We ran RPBE//r2SCAN+rVV10 on β-Si3N4(10-10) terminated with 4.5 NH2 and 4.5 NH per nm², at an adsorbed HCl coverage of 0.8 per nm² (1.32 nm² surface cell) and found that its shift of the vacuum level from the unmodified surface (against the potential deep in the slab) is 0.42 eV.

When interstitial H near the interface of amorphous Al2O3 on ZnO(11-20) (5.5 Å into the ZnO from interface 1, bonded to 1 O at charge +1, bonded to 3 Zn at charge -1) is calculated with HISS (remark: one site in one model; a metastable level in HSE06; the same calculation in HSE06 missed its lab check), the transition level above valence band of ZnO (0/-1) is 2.63 eV.

When a Be–Sc defect pair (BeAl–ScAl) in w-AlN (charge +1, C1 symmetry, atom: the defect's Be, with 3 N as neighbours) is calculated with r2SCAN (remark: a nearby empty level may soften the modes too much), the single-atom (Einstein) wavenumber (stiffest axis, with all other atoms held) is 608 cm-1, the single-atom (Einstein) wavenumber (middle axis, with all other atoms held) is 579 cm-1, the single-atom (Einstein) wavenumber (softest axis, with all other atoms held) is 403 cm-1 and the single-atom (Einstein) wavenumber (stiffest axis, with all other atoms held, 72-site cell, one k-point) is 622 cm-1.

We ran r2SCAN molecular dynamics on the recoil ejection of O from the surface of bare tetragonal SrTiO3(001), TiO2-ended (kick along the outward normal to the O atom, which has 2 O-Sr and 2 O-Ti bonds to the surface and is outermost, 1.21 nm² cell at 0 K) (remark: not checked against measurements; from the kinematics of one elastic head-on hit from behind, so not a sputtering threshold) and found that its minimum He ion energy to give the threshold recoil is 15.6 eV, its minimum Ne ion energy to give the threshold recoil is 10.1 eV, its minimum Ar ion energy to give the threshold recoil is 12.2 eV, its minimum Kr ion energy to give the threshold recoil is 18.5 eV, its minimum Xe ion energy to give the threshold recoil is 25.7 eV and its minimum electron energy to give the threshold recoil is 68.1 keV.

When an ordered monolayer of the thiol C11H22S (R-SH → RS* + ½ H2, R = undec-10-enyl) on (111) face of bare aluminum (1-molecule cell, 3.63 molecules/nm²) is calculated with BEEF-vdW on rev-vdW-DF2 geometries (remark: not checked against measurements), the work function of the uncoated surface is 4.28 eV.

We ran RPBE at r2SCAN's lattice on Ga on Si's site next to interstitial C in 4H-SiC (P63mc) (4H polytype, charge 0, Cs symmetry) and found that its bond length C-C (at the defect) is 1.297 Å.

We ran r2SCAN with semicore states on an O atom (bonded to 2 Ga and 1 Zn at 1.82 to 2.03 Å) in amorphous ternary oxide containing gallium and zinc in a mole ratio of 5 to 1 (no defects, quench #4) (remark: such values missed their lab check; a learned potential made the glass) and found that its quadrupole coupling C_Q of ¹⁷O is 4.18 MHz.

When an O atom (bonded to 2 In and 1 Ga; 3.75 Å from the defect) at interstitial H (charge -1; as a hydroxyl; nearest metals Ga at 2.5 Å, In at 2.6 Å, In at 2.7 Å, Zn at 2.8 Å and In at 2.8 Å) in amorphous In-Ga-Zn-O (In:Ga:Zn = 3:1:1) is calculated with HSE06 on r2SCAN geometries (remark: such values missed their lab check; a learned potential made the glass; it may ionize in a larger cell; metals trap two of the electrons, and in HSE06 such forms are almost never as stable as charge +1), the quadrupole coupling C_Q of ¹⁷O is 6.32 MHz.

We ran ωB97M-V//r2SCAN+rVV10 on EtSH adsorbed on fluorinated α-Al2O3(0001), with 5.1 terminal F and 5.1 bridging F per nm² (coverage 0.73 × 10¹⁴ cm⁻², molecular state) (remark: not checked against measurements) and found that its adsorption energy (negative if bound) is -1.00 eV.

We ran ωB97M-V/SMD//B3LYP-D4 with 12 explicit outer waters on the displacement of 3 H2O from [Hg(C3H4N2)(H2O)5]²⁺(aq) by C3H4N2(aq) to form [Hg(C3H4N2)2(H2O)2]²⁺(aq) (ligand, in any protonation state: pyrazole) (remark: this method missed its lab check; the method's mean absolute error on like measurements is 2.5 log units) and found that its log10 of the binding constant at 25 °C is 6.0 and its standard Gibbs energy of reaction at 25 °C is -34.3 kJ/mol.

We ran r2SCAN+rVV10 on F/ZrN(100) with 7.2 F atoms nm⁻² adsorbed on the originally clean surface (0.84 nm² surface cell) and found that its work function is 6.22 eV and its change in work function from the unmodified surface is 3.94 eV.

When the decomposition of surface-bound HCOOH to surface-bound COOH and H on Ru(0001) with 5.9 coadsorbed O atoms per nm² (surface cell area 1.02 nm²) is calculated with harmonic transition-state theory on rev-vdW-DF2 (remark: this method missed its lab check on clean surfaces' barriers; the barrier may be too high, as the path starts above the reactants' lowest state), the log10 of the forward rate constant in s⁻¹ (200 °C) is 4.7, the log10 of the forward rate constant in s⁻¹ (300 °C) is 6.0, the log10 of the forward rate constant in s⁻¹ (400 °C) is 7.0 and the log10 of the backward rate constant in s⁻¹ (300 °C, per site at unit coverages) is 5.4.

We ran DD-PBE0 on HSE06 geometries on Ge on La's site next to N on O's site in hexagonal La2O3 (P-3m1) (charge +1, spin 1/2, on the O site with 4 La at a mean 2.39 Å, about C1 symmetry, nucleus: Ge with 3 O at 1.78 to 1.82 Å and 1 N at 1.83 Å, part of the defect, 1.83 Å from the atom with the most spin) (remark: this charge is never the stable one) and found that its quadrupole coupling eQVzz/h of ⁷³Ge is -41.6 MHz and its net spin on the atom (in its Voronoi cell) is 0.002 electrons.

We ran transition-state theory on RPBE//r2SCAN+rVV10 on the reaction Ge2H6(g) → Ge2H5* + H* (dissociative adsorption; Ge2H5 goes to the Ge atom and H to the Sn atom) at the two atoms of one dimer (bare Ge and bare Sn) on Ge(001)-(2×1):H surface, apart from the reacting sites (2.56 nm² surface cell) (remark: r2SCAN+rVV10 missed its lab check on barriers) and found that its log10 of the rate of crossing the barrier in s⁻¹ (from the gas at 1 Torr, per free site, 300 °C) is -8.6, its log10 of the rate of crossing the barrier in s⁻¹ (from the gas at 1 Torr, per free site, 400 °C) is -7.1 and its log10 of the rate of crossing the barrier in s⁻¹ (from the gas at 1 Torr, per free site, 500 °C) is -5.9.

When an O vacancy defect (VO) in InGaZnO4 (P2/m) (Ga and Zn ordered in rows, charge +1, spin 1/2, on the O site with 3 In and 1 Zn at a mean 2.12 Å, about Cs symmetry, nucleus: In with 6 O at 2.15 to 2.21 Å, 5.81 Å from the atom with the most spin) is calculated with r2SCAN on HSE06 geometries (remark: this charge is never the stable one), the quadrupole coupling eQVzz/h of ¹¹⁵In is 145 MHz and the net spin on the atom (in its Voronoi cell) is 0.002 electrons.

We ran r2SCAN on HSE06 geometries on a Ga-on-P antisite defect (GaP) in zinc-blende GaP (charge -1, spin 1/2, about Cs symmetry, nucleus: Ga with 3 P at 2.35 to 2.37 Å and 1 Ga at 2.52 Å, 2.52 Å from the atom with the most spin) (remark: the isotropic part lacks core polarization; in a test radical the isotropic part was over 25% off the all-electron value) and found that its isotropic ⁶⁹Ga hyperfine coupling a is 543 MHz and its axial ⁶⁹Ga hyperfine coupling b (A∥ = a + 2b) is 76.1 MHz.

When Ti2AlC (P63/mmc) (MAX-phase structure, in shear on (10-10) along [-12-10], other stresses relaxed) is calculated with r2SCAN, the shear modulus (at small strain) is 130 GPa.

When a Sc–Y defect pair (ScHf–YHf) in monoclinic HfO2 (lowest-energy configuration for each charge state) is calculated with HSE06 (remark: the pair may not be bound; its two charges lie on unlike sites or axes; not checked against measurements), the transition level above valence band (0/-2) is 1.18 eV, the pressure coefficient of the transition level's height above the valence band (0/-2) is 1 meV/GPa and the pressure coefficient of the transition level's depth below the conduction band (0/-2) is -1 meV/GPa.

When SiHCl3* → SiHCl2* + Cl* on TaSi2(10-12), Si-terminated, 3.9 N(CH3)2 nm⁻² precoverage (surface cell area 1.53 nm²) is calculated with harmonic transition-state theory on RPBE//rev-vdW-DF2 (remark: the barrier may be too low, as DFT didn't follow the whole path), the log10 of the reaction probability per collision from the gas (300 °C, if the layer doesn't block it) is -20.2.

We ran PBE0-D3(BJ)/SMD//B3LYP-D4 on H3PO4-mediated hydrolytic cleavage of the silicon–hydrogen bond of Si(SiH3)2F-H (a molecular model of silicon) in water (3 added explicit waters, c(etchant) = 1 mol/L, along the associative path) (remark: this method missed its lab check; the change with temperature is unreliable) and found that its log10 of the Eyring rate per bond in s⁻¹ (80 °C, 1 mol/L of etchant) is -0.9 and its log10 of the Eyring rate per bond in s⁻¹ (160 °C, 1 mol/L of etchant) is -0.2.

When a Ga atom (in C2H6Ga; bonded to 2 C, and to Br of the surface) of reacted GaMe3 (split into C2H6BrGa (with Br from the slab, with no bond to the surface) and CH3 (on Si)) on Si(100)-(2×1), with one Br on each dimer atom (coverage 0.85 per nm²) is calculated with r2SCAN ΔSCF on r2SCAN+rVV10 geometries (remark: not checked against measurements; other products may be lower), the core-level Ga 2p3/2 binding-energy shift (relative to Ga bonded to 3 C in gaseous GaMe3) is -0.15 eV, the initial-state part of the Ga 2p3/2 shift (relative to Ga bonded to 3 C in gaseous GaMe3) is 1.16 eV and the final-state (screening) part of the Ga 2p3/2 shift (relative to Ga bonded to 3 C in gaseous GaMe3) is -1.31 eV.

We ran LDA on r2SCAN+rVV10 geometries on a free-standing (-111) film of 6 cation layers cut from monoclinic (P21/c) ZrO2 (with 2 H2O taken up on each face, doped with 1 Al for Zr and 1 interstitial H per 44 Å² cell, dopants in the second cation layer) (remark: not checked against measurements) and found that its solution energy (taking up corundum and H2O and giving off monoclinic ZrO2) is 0.760 eV per Al.

When the gas-phase abstraction TaH3Cp2 + NH2 → TaH2Cp2 + NH3 is calculated with PW6B95-D3(BJ)//ωB97X-D3(BJ) (remark: the same calculation in ωB97M-V missed its lab check on activation energies; strong spin-orbit coupling is left out), the activation enthalpy at 298 K (from separated reactants, doublet path) is -14.8 kJ/mol.

When the dissociation of adsorbed (CH3)3CNH2 into adsorbed (CH3)3CNH and H on Mo(110) at an EtCp precoverage of 2.3 nm⁻² (surface cell area 1.75 nm²) is calculated with rev-vdW-DF2 (remark: this method missed its lab check on clean surfaces' barriers), the activation barrier from the adsorbed reactant is 0.74 eV.

When the gas-phase silylation Ir(Me-amd)(CO)2 + Si2H6 → Ir(SiH3)(CO)2 + SiH3N(C(CH3)(NCH3))(CH3) (Me-amd: N,N'-dimethylacetamidinate) is calculated with PBE0-D3(BJ)//ωB97X-D3(BJ) (remark: not checked against measurements), the transition-state enthalpy at 298 K (relative to the separated reactants, singlet path, step 1 of 2) is 32.6 kJ/mol.

We ran r2SCAN + Kubo-Greenwood on PBEsol geometries on Mo randomly substituted for Ni in NiAl (Pm-3m) (Ni-site fraction 6%, overall site fraction 2.8/100, no phonons, direction-averaged) and found that its residual resistivity is 34.2 μΩ cm and its residual resistivity per defect concentration is 12 μΩ cm per % of sites.

We ran LAK on r2SCAN geometries on boron-doped InP (F-43m) with a dopant concentration of 3.1×10²⁰ atoms/cm³ (1.56% of the indium replaced) (non-SOC calculation, ordered array of charge-neutral dopants, undoped r2SCAN+rVV10 cell parameters) (remark: not checked against measurements) and found that its number of free carriers per dopant in the host's bands is 0.00.

We ran LDA on r2SCAN+rVV10 geometries on an isolated slab with 4 metal-atom layers built from bulk non-polar Pbcn Hf0.5Zr0.5O2 in the (001) orientation (bare slab with cations ordered in alternating Hf and Zr planes, Miller indices for a 5.0 × 5.7 × 5.2 Å cell) (remark: not checked against measurements; it may have no barrier to the lower form; only metastable) and found that its surface energy (mean of both faces) is 1.79 J/m2, its energy relative to the bulk monoclinic (P21/c) phase is 981.0 meV per cation and its magnitude of the difference between its faces' vacuum levels is 0.00 eV.

When Na and Al co-doped wurtzite ZnO (4.17% and 4.17% of cation sites, respectively) (0 GPa, Zn44Na2Al2O48 quasirandom supercell, single configuration) is calculated with r2SCAN+rVV10, the mean internal parameter u is 0.3802.

When the gas-phase reaction IrH(PF3)4 → IrH(PF3)3 + PF3 is calculated with a collision-limit estimate on r2SCAN-D4//PBE0-D3(BJ) (remark: not checked against measurements), the log10 of an upper bound on the high-pressure rate constant in s⁻¹ (200 °C) is 0.6.

When an As–N defect pair (As_N–N_i) in wurtzite GaN (spin state with total moment 1 μB for defect charge +2 and 0 μB for defect charge +1) is calculated with HISS (remark: it has rearranged away from the named sites; one charge is never the lowest (negative U); the pair isn't bound at some charges; from an extrapolated curve; such barriers missed their lab check, and real ones can be far lower), the classical capture barrier from the configuration-coordinate curves (hole capture at charge +1) is 0.28 eV.

When a C–H defect pair (C_As–H_i) in cubic BAs (charge 0, atom: As with 4 B at 2.04 to 2.08 Å, 2.7 Å from the defect) is calculated with r2SCAN ΔSCF (remark: such values missed their lab check; one k-point can split like atoms by about 0.3 eV), the core-level As 3d binding-energy shift (relative to the perfect crystal) is 0.14 eV, the initial-state part of the As 3d shift (relative to the perfect crystal) is 0.14 eV and the final-state (screening) part of the As 3d shift (relative to the perfect crystal) is 0.00 eV.